DFT results

When cleavage of Si3H8* into SiH3SiHSiH3* + H* on a NiSi2(111) slab terminated by Si and pre-covered by 1.7 PF3 per nm² (slab area 1.15 × 10⁻¹⁴ cm² per cell) is calculated with RPBE//rev-vdW-DF2 (remark: not checked against measurements; an adsorbed state may be short-lived), the ΔrE for separately adsorbed species is -0.83 eV. When an Y–C defect pair (Y_Hf–C_O) in HZO [Pc, No. 7] (polar orthorhombic phase, Hf and Zr in alternate (001) planes, charge 0, spin 1/2, on the O site with 2 Hf and 2 Zr at a mean 2.19 Å, about C1 symmetry, nucleus: Hf with 6 O at 2.07 to 2.24 Å and 1 C at 2.41 Å, 2.41 Å from the atom with the most spin) is calculated with DD-PBE0 on HSE06 geometries (remark: this charge is never the stable one; the isotropic part lacks core polarization), the ¹⁷⁷Hf isotropic hyperfine parameter a_iso is 67.4 MHz and the ¹⁷⁷Hf anisotropic hyperfine parameter b (A∥ = a + 2b) is 6.54 MHz.